Calculated properties

Within r²SCAN on HSE06 geometries, interstitial Co in α-Al2O3 [R-3c] (charge +2, spin 3/2, about Ci symmetry, nucleus: O with 4 Al at 1.90 to 2.08 Å and 1 Co at 1.99 Å, 1.99 Å from the atom with the most spin, mean of 4 alike) is found to have a ¹⁷O quadrupolar coupling constant CQ of 1.82 MHz and a spin density integrated over the atom's Voronoi cell of 0.073 electrons.
A pair made of a La substitutional on Zr and a Ta substitutional on Hf in HfZrO4 [Pc] (polar orthorhombic phase, Hf and Zr in alternate (001) planes, charge +1, spin 1/2, about C1 symmetry, nucleus: O with 2 Zr at 2.03 to 2.18 Å and 1 Hf at 2.13 Å, 4.56 Å from the atom with the most spin) was studied in r²SCAN on HSE06 geometries (remark: a lower, rearranged state exists), where its ¹⁷O quadrupolar coupling constant CQ equals 1.16 MHz and its spin density integrated over the atom's Voronoi cell equals 0.025 electrons.
Within r²SCAN on HSE06 geometries, a pair made of a C substitutional on O and a Sc substitutional on Hf in monoclinic HfO2 (charge +2, spin 1/2, on the O site with 3 Hf at a mean 2.08 Å, about C1 symmetry, nucleus: O with 1 C at 1.42 Å and 3 Hf at 2.20 to 2.56 Å, 1.42 Å from the atom with the most spin) is found to have a ¹⁷O quadrupolar coupling constant CQ of -7.77 MHz and a spin density integrated over the atom's Voronoi cell of 0.084 electrons.